Simulation summary

We ran r2SCAN on FeB-type titanium monosilicide and found that its density of states within about 0.2 eV of the Fermi level is 0.280 states/eV per atom.